Computed values

With r²SCAN, against HSE06's band edges, we obtain for H at an interstitial site (H$_\text{i}$) in Cu$_{2}$In$_{2}$SeS$_{3}$ [C2] an E$_{f}$(H_i⁺, E$_{F}$ = E$_{VBM}$) of 0.84 eV.